| formula | system | functional | remark | result |
|---|---|---|---|---|
| otherwise H-terminated Si(001)-2×1 | band of the symmetric Si-H stretch of SiH2 bonded to Ge and Si (one mode per cell) at the reacting site after the step Si2H6(g) → Si2H5* + H* (at the two atoms of one dimer (bare Si and bare Ge)), 2.4 nm² cell | rev-vdW-DF2 | the product may have lower forms | vibrational frequency in the harmonic approximation 2104 cm⁻¹ |
| the reaction AlH(CH3)2* + ScCl3* → AlH(CH3)2Cl* + ScCl2* on Al/Sc-terminated Al3Sc(111) | - | r2SCAN+rVV10//rev-vdW-DF2 | the same calculation in rev-vdW-DF2 missed its lab check; the saddle has no imaginary mode on a rigid slab | activation energy Ea (reference: reactants adsorbed separately) 1.35 eV |
| hydroxylated monoclinic-phase HfO2 (-111), OH site density 2.3 per nm² terminal plus 2.3 per nm² bridging | reaction O-H* + SiMe3(NC4H8) → O-SiMe3* + pyrrolidine (first ligand exchange), 1.31 nm² cell | HSE06-D3(BJ)//r2SCAN+rVV10 | r2SCAN+rVV10 missed its lab check on barriers; a lower path may exist; the barrier may be largely the molecule's release from another site | activation barrier from the adsorbed state 1.12 eV; apparent activation energy (TS relative to the separated reactants) -0.35 eV; reverse barrier from the adsorbed products 1.43 eV; Ea,overall incl. desorption (largest energy increase from any state to a later one) 1.12 eV |
| gaseous Sn(OEt) | name: ethoxotin | binary-encounter-Bethe (BEB) theory on Hartree-Fock orbitals with an ωB97M-V threshold | not checked against measurements | maximum total electron-impact ionization cross section 11.3 Å²; electron energy at the ionization cross section maximum 67 eV |